Calculated properties

Compound, Symmetry, Case, Method, Remark, Result
HfZr₃, "P6₃/mmc, no. 194", biaxially strained by -1.6% in the (0001) plane, DFT (PBEsol), doubtful, elastic strain energy 6.149 meV per atom
Ga₃PAs₂, "Imm2, no. 44", "[010], [100] shear strain component = +3.38%", PBE+D3, -, elastic strain energy 2.421 meV per atom; shear stress τ 1.017 GPa
InGaAsSb, "P3m1, no. 156", "[0001], [11̄00] shear strain component = +4.5%", DFT-LDA, -, elastic strain energy 4.196 meV per atom; shear stress τ 1.080 GPa
Ca2Ag3Ga3, Pm, +1.5% biaxial strain in the (010) plane, PET-OMat-S (machine-learned potential), -, elastic strain energy 2.043 meV per atom; mean in-plane stress (negative in compression) 1.009 GPa
CoFe2, Fmmm, -1% biaxial strain in the (001) plane, MEAM (force field), -, elastic strain energy 2.614 meV per atom; mean in-plane stress (negative in compression) -3.712 GPa
HfTa₂NbO₈, "Imm2, no. 44", biaxially strained by +1.6% in the (100) plane, MACE-MPA-0 (machine-learned potential), -, elastic strain energy 9.247 meV per atom; mean in-plane stress (negative in compression) 7.342 GPa
ilmenite CdSnO₃, -, "(101̄0)-plane biaxial strain: +3%, cell clamped out of plane", MACE-MPA-0+D3(BJ) (machine-learned potential), -, elastic strain energy 20.40 meV per atom; mean in-plane stress (negative in compression) 7.678 GPa
ZrTiSi₂, "P2₁/m, no. 11", biaxially strained by -0.5% in the (010) plane, MACE-MPA-0 (machine-learned potential), -, elastic strain energy 0.722 meV per atom; mean in-plane stress (negative in compression) -1.424 GPa